{"formula": "elemental silicon (Si)", "case": "pair made of a C interstitial and Au at a substitutional site, charge -2, spin 1/2, about Cs symmetry, nucleus: Si with 1 C at 1.81 Å and 3 Si at 2.34 to 2.42 Å, 1.81 Å from the atom with the most spin", "xc": "PBEsol on HSE06 geometries", "remark": "another electronic state than HSE06's", "net spin on the atom (in its Voronoi cell) [electrons]": 0.002}